When an O atom (bonded to 1 In, 2 Ga and 1 Zn; 3.79 Å from the defect) at interstitial H (charge -1; as H on metal; nearest metals Zn at 1.7 Å, Ga at 1.7 Å, Zn at 2.7 Å, Ga at 3.2 Å and Ga at 3.2 Å) in amorphous InGaZnO4 is calculated with r²SCAN (remark: such values missed their lab check; a learned potential made the glass; usually not the lowest form at this charge), the C_Q(¹⁷O) is 2.94 MHz and the quadrupole asymmetry parameter η is 0.76.